DFT results

triclinic TlCu3In6SiTe13 (No. 1), (111) face by r2SCAN+rVV10 (remark: may be polar) => surface energy 0.45 J/m2
cubic LiNbIr6 (No. 225), (211) face by r2SCAN => surface energy 2.67 J/m2
rhombohedral Ni3Be2Si2 (No. 160), (01-18) face, no spin by r2SCAN => surface energy 1.85 J/m2
tetragonal Y2MgAg6 (No. 139), (001) face by r2SCAN => surface energy 0.96 J/m2
cubic LiScRhSb (No. 216), (111) face by PBEsol (remark: may be polar) => surface energy 1.34 J/m2
monoclinic NaCaHgAlS4 (No. 7), (101) face by PBEsol => surface energy 0.36 J/m2
InSbTeSe2 (R3m), (11-20) surface by r2SCAN => surface energy 0.37 J/m2
Ru2ZrGe (Fm-3m), (110) surface by r2SCAN+rVV10 => surface energy 2.41 J/m2
monoclinic MoReSi2 (No. 4), (10-1) face by r2SCAN => surface energy 2.40 J/m2
orthorhombic CsRb8AuO (No. 63), (021) face by r2SCAN (remark: perhaps lowered by a distortion) => surface energy 0.10 J/m2
orthorhombic Ge2As2S7 (No. 43), (100) face by r2SCAN => surface energy 0.34 J/m2
rhombohedral NOF3 (No. 160), (13-41) face by r2SCAN+rVV10 => surface energy 0.07 J/m2
RuI3 (Pmmn), (011) surface by r2SCAN+rVV10 => surface energy 0.15 J/m2
rhombohedral Ru3OsSi4 (No. 146), (01-12) face by r2SCAN (remark: may be polar) => surface energy 2.40 J/m2
BaPtO3 (Pnma), (011) surface by r2SCAN => surface energy 0.54 J/m2
cubic HgCdIn4Se8 (No. 216), (100) face by r2SCAN => surface energy 0.33 J/m2
PdO2 (Pbcn), (110) surface by r2SCAN+rVV10 => surface energy 1.05 J/m2
Ta3W4GeSi13 (I4mm), (110) surface by r2SCAN+rVV10 => surface energy 2.62 J/m2
rhombohedral NaLaCd2Te2S2 (No. 166), (01-12) face by r2SCAN+rVV10 => surface energy 0.46 J/m2
cubic K4HgGa12Sb4P6 (No. 217), (100) face by r2SCAN => surface energy 0.66 J/m2
orthorhombic BiNb3SbTe5 (No. 42), (110) face by r2SCAN+rVV10 => surface energy 1.21 J/m2
rhombohedral GeSb2PTeI3 (No. 160), (01-18) face by r2SCAN+rVV10 => surface energy 0.31 J/m2
rhombohedral Sn6ON7 (No. 160), (0001) face by r2SCAN => surface energy 1.01 J/m2
cubic Sb5Se8 (No. 216), (111) face by r2SCAN+rVV10 => surface energy 0.24 J/m2